| formula | space group | system | theory | remark | electron affinity χ [eV] |
|---|---|---|---|---|---|
| (100)-oriented AgS2Sb surface | Pnma | thickness t = 9.3 Å | HSE06 | - | 4.5 |
| (100)-oriented Hg3STe2 surface | Cmc2_1 | thickness t = 6.7 Å | r²SCAN | - | 4.2 |
| (100)-oriented GaIn2PSb2 surface | I-4m2 | thickness t = 4.4 Å | HSE06 | - | 3.7 |
| (100)-oriented F3InMn surface | Ama2 | thickness t = 8.1 Å | HSE06 | not the ground state | 2.5 |
| (100)-oriented GaI5Rb4 surface | I4 | thickness t = 22.5 Å | r²SCAN | - | 1.7 |
| BiIn3Te6 | P21/m | sheet, 1 layer | r2SCAN+D3(BJ) | - | 4.2 |
| GeS4Se4Sn3 | Pm | isolated sheet, layer count 1 | r2SCAN+D3(BJ) | - | 5.4 |
| (001)-oriented HfS2 surface | Fd-3m | thickness t = 5.1 Å | r²SCAN | - | 4.4 |
| (001)-oriented GaInTe3 surface | P2_1/c | thickness t = 11.0 Å | PBEsol | - | 4.3 |
| S4Se2SnW2 | Cm | isolated sheet, 2 layers thick | LDA | doubtful | 5.4 |
| (11-20)-oriented Hg2MgS4Zn surface | R3m | thickness t = 8.0 Å | HSE06 | - | 4.1 |
| (010)-oriented GaN4Sc3 surface | C2/m | thickness t = 6.2 Å | HSE12+SOC | - | 1.8 |